{"formula": "clean Cu(111) surface", "case": "surface Cu atom (bonded to H and 9 Cu, and to Al of the adsorbate; 0.1 Å above the adsorbate-free surface's top heavy atom) beside the adsorbed product of the step AlHMe2 → AlMe2* + H*, areal coverage of 1.14 per square nanometer", "xc": "r²SCAN ΔSCF on r²SCAN+rVV10 geometries", "remark": "its lab check passed, but had no case like this; the product may have lower forms", "Cu 2p3/2 BE (vs. EF, one-point calibration to experiment) [eV]": 933.00, "ΔEB(Cu 2p3/2) relative to the substrate line [eV]": 0.20, "initial-state component of the Cu 2p3/2 binding energy shift with respect to the substrate line [eV]": 0.25, "final-state component of the Cu 2p3/2 CLS (referenced to the substrate line) [eV]": -0.05}
{"formula": "clean Cu2O(111)", "case": "surface Cu atom (bonded to O, and to N of the adsorbate; 0.4 Å below the adsorbate-free surface's top heavy atom) beside reacted SiH3(NiPr2) (split into C6H16NSi (on Cu and O) and H (on Cu)), areal coverage of 0.81 per square nanometer", "xc": "HSE06 ΔSCF on r²SCAN+rVV10 geometries", "remark": "its lab check passed, but had no case like this; another termination may be more stable; the surface is metastable, as it has a lower form; includes a rearrangement of the slab; its calibration, in a metal, may not carry over; other products may be lower; less sure for a transition metal in a compound", "binding energy Eb of the copper 2p3/2 level with respect to the vacuum level of the surface without adsorbates (calibrated to one measured line) [eV]": 938.02}